Simulation summary

According to r²SCAN+rVV10, the ligand transfer F* + Si(CH3)3(NMe2) → NMe2* + SiF(CH3)3, which hands NMe2 to a top Al atom (originally bonded to 6 F) on α-AlF3(01-12) at its sixfold site (1.92 nm² cell) has a length of the new N-Al bond in the product of 1.83 Å.
At the r²SCAN+rVV10 level, the reaction N2H4(g) → NH2* + NH2* (dissociative adsorption; NH2 goes to the Al adatom and NH2 to the N rest atom) at an adatom and the nearest rest atom (bare Al and bare N) on clean AlN(000-1) with a 2×2 Al-adatom reconstruction (1.00 nm² supercell) shows a length of the new N-Al bond in the product of 1.79 Å and a length of the new N-N bond in the product of 1.49 Å.